1. Ag1 Cu3 Ni1 (R3m): EAM (force field) bulk modulus K 118 GPa